Task: estimate the RPBE ΔSCF on r²SCAN+rVV10 geometries result for a Si atom (bonded to 3 Cl and Si; one of 2 alike) of intact adsorbed Si2Cl6 on clean Rh(111) surface (1.01 nm⁻² coverage) (remark: its lab check passed, but had no case like this; at best metastable, as a reacted form is lower).
Answer: core-level Si 2p3/2 binding energy (from the Fermi level, calibrated to one measured line) 102.21 eV

Task: estimate the detailed balance with unit sticking on rev-vdW-DF2 result for MoCp(CO)2(NO) adsorbed on Mo(111) (remark: this method missed its lab check on binding energies).
Answer: log10 of the desorption rate constant in s⁻¹ (200 °C) -38.6, log10 of the desorption rate constant in s⁻¹ (300 °C) -28.3 and log10 of the desorption rate constant in s⁻¹ (400 °C) -21.1

Task: estimate the r²SCAN ΔSCF on HSE06 geometries result for an O atom (bonded to 2 Si at 1.61 to 1.69 Å with an angle of 157°; 1.7 Å from the defect's centre; 0.1 Å into the amorphous SiO2 from the Si0.75Ge0.25/SiO2 interface at the channel's lower face) at a Si dangling bond (backed by two Ge and one O) (charge -1; at the Si0.75Ge0.25/SiO2 interface at the channel's lower face) in a stack of HfO$_2$/SiO$_2$/Si$_{0.75}$Ge$_{0.25}$(001) (channel strained to Si) (remark: atoms' shifts narrowly missed their lab check; one small model of the interface; the alloy is an ordered stand-in).
Answer: core-level O 1s binding-energy shift (relative to the mean line inside the amorphous SiO2 on the channel's upper face without the defect) -2.16 eV

Task: estimate the r2SCAN result for an H atom (neighbours Zn at 1.60 Å (which has 3 O), In at 1.96 Å (5 O); nearest O at 2.39 and 2.46 Å) at interstitial H (charge -1; as H on metal; nearest metals Zn at 1.6 Å, In at 2.0 Å, Zn at 2.3 Å, Zn at 2.8 Å and In at 3.3 Å) in amorphous In-Zn oxide (In:Zn = 1:2) (remark: such values missed their lab check, which had only other elements; a learned potential made the glass; usually not the lowest form at this charge).
Answer: quadrupole coupling C_Q of ²H 0.065 MHz and field-gradient asymmetry η 0.36

Task: estimate the r2SCAN result for an O atom (bonded to 2 Ga and 1 Zn; 2.87 Å from the defect) at an O vacancy holding one H (charge -1; as H on metal; the missing O was bonded to 2 In and 2 Zn; nearest metals In at 1.7 Å, Zn at 1.8 Å, In at 2.1 Å, Zn at 2.3 Å and Ga at 3.4 Å) in amorphous InGaZnO$_4$ with a low mass density of 5.24 g cm⁻³ (remark: such values missed their lab check; a learned potential made the glass; it may ionize in a larger cell; metals trap two of the electrons, and in HSE06 such forms are almost never as stable as charge +1).
Answer: quadrupole coupling C_Q of ¹⁷O 4.98 MHz and field-gradient asymmetry η 0.40

Task: estimate the HSE06 on r²SCAN geometries result for an O atom (bonded to 1 In and 3 Zn; 3.66 Å from the defect) at interstitial H (charge -1; as a hydroxyl; nearest metals Zn at 2.2 Å, Zn at 2.4 Å, In at 2.6 Å, In at 2.6 Å and In at 2.7 Å) in amorphous oxide of In and Zn in the atomic ratio 1:1 (remark: such values missed their lab check; a learned potential made the glass; metals trap two of the electrons, and in HSE06 such forms are almost never as stable as charge +1; includes a lasting rearrangement of the glass).
Answer: quadrupole coupling C_Q of ¹⁷O -2.39 MHz

Task: estimate the B2GP-PLYP-D3(BJ)//ωB97X-D3(BJ) result for the gas-phase ion-pair formation e⁻ + Sr(C5Me5)2 → Sr(C5Me5)⁺ + C5Me5⁻ + e⁻ (remark: not checked against measurements).
Answer: thermochemical threshold energy at 0 K 6.90 eV

Task: estimate the transition-state theory on HSE06-D3(BJ)//r²SCAN+rVV10 result for the reaction [C5HF6O2]* + MoCl5 → Cl* + [C5HF6O2]MoCl4* at a full inhibitor layer of hexafluoroacetylacetone (enol) (bound by Hhfac + OH* → C5HO2F6* + H2O; 2.7 per nm²) on OH-terminated amorphous Al$_2$O$_3$ (7.2 OH nm⁻²) (1.11 nm² periodic slab, gas held at 10 Pa) (remark: not checked against measurements; from a constrained structure, not a true saddle; one patch of a glass that a learned potential made; the slab has a lower form; with estimated vibrations).
Answer: log10 of the rate constant of the reaction from the adsorbed state in s⁻¹ (400 °C) -20.0